Task: estimate the rev-vdW-DF2 result for niobium replacing tungsten in WSnSe4 (P-6m2, hexagonal) (1 out of 4).
Answer: a-axis lattice constant 3.553 Å, cell length c 12.63 Å, mean dopant-site bond length (CN = 6) 2.637 Å and relative change in volume per atom -0.415 %

Q: What does rev-vdW-DF2 give for a 2D sheet of BiPTa2O4S4 (Cm, monoclinic) (number of layers: 2) (remark: doubtful)?
A: The electron affinity (EA) is 4.23 eV.